crystal	case	functional	remark	result
clean β-Ga2O3(010) slab	ordered monolayer of the thiol C4H10S (R-SH → RS* + H*, R = butyl, H* on a surface anion), surface density 2.91 molecules per nm², 2 in each cell	BEEF-vdW on rev-vdW-DF2 geometries	not checked against measurements; the uncoated surface has a lower, rebuilt form	ΔE_rxn per molecule (vs uncoated surface + gas, negative if favourable) -2.20 eV
Mn solute at the coincidence interface between Ru(0001) and Ti(0001)	Γ = 1/1.01 atoms/nm², 16:13 interface supercell, twisted by 13.9°, Ti lattice strained 2.2% and 2.2%	RPBE	the same calculation in r2SCAN missed its lab check; an idealized interface, with no sites tried inside the Ti; the conductor would break within itself first	Rice-Wang change in cleavage work per impurity atom (negative when embrittling), impurity left on the Ti side of the cleaved interface 0.57 eV
rutile TiO2 with 2 Ti replaced by Sc and 1 by Mo in a supercell of 16 formula units	lowest-energy ordering among those sampled, stress-free, SG Fmm2, parent rutile axes labelled so that a ≤ b	r2SCAN+rVV10	this method missed its lab check; the rutile cell can't hold a distortion that may lower it; functionals give different space groups; the cell is polar, so this may be a frozen ferroelectric's response; undoped rutile TiO2 comes out much too soft	ω_soft (E ∥ a) 43 cm-1; frequency of the b-polarised soft phonon 43 cm-1; soft-mode frequency ω_s in the c direction 49 cm-1; fractional soft-mode contribution to ε_ion along a 0.56; soft-mode fraction of the ionic dielectric constant along b 0.56; Δε_soft/ε_ion along c 0.61
V_O near the interface of orthorhombic Hf0.5Zr0.5O2 with its (100) face on amorphous SiO2	0.6 Å into the amorphous SiO2 from interface 1, total charge +2, reaction: H in the O vacancy + H on a nearby anion → the vacancy + H2	HISS + transition-state theory with a kT/h prefactor	one path at one site in one model; more than one step, with one saddle converged; not checked against measurements	log10 of the ZPE-corrected forward rate constant in s⁻¹ at 125 °C -14.4; log10 of the ZPE-corrected forward rate constant in s⁻¹ at 400 °C -3.0